According to r2SCAN shifted to the HSE06 gap, cubic Cs₂LiIr(CN)₆ in No. 225 has an onset of direct absorption at 10 per μm of 7.11 eV, a direct absorption at 589 nm of 0.00 per μm and an efficiency of an ideal solar cell 0.5 μm thick by direct absorption of 0.0 %.
At the r2SCAN level, tetragonal yttrium titanium tantalum silicide Y₂TiTaSi₂ in No. 115 shows an electrons per atom (filled shells, Y 4d) of 2.1, a band centre from the Fermi level (filled shells, Y 4d) of -1.81 eV, an electrons per atom (filled shells, Ti 3d) of 2.9, a band centre from the Fermi level (filled shells, Ti 3d) of -1.30 eV, an electrons per atom (filled shells, Ta 5d) of 4.1 and a band centre from the Fermi level (filled shells, Ta 5d) of -1.69 eV.
According to r2SCAN, orthorhombic lanthanum iron boride La₂FeB₁₀ in No. 55 has a states at the Fermi level per eV per atom of its element (La 5d) of 0.35, a states at the Fermi level per eV per atom of its element (La 4f) of 0.066, a states at the Fermi level per eV per atom of its element (Fe 3d) of 0.66 and a states at the Fermi level per eV per atom of its element (B 2p) of 0.063.
At the r2SCAN level, rhombohedral La-Mg-Zn compound La₂Mg₁₅Zn₂ in No. 166 shows an interband ε2 (3 eV) of 11 and an interband ε2 (5 eV) of 1.9.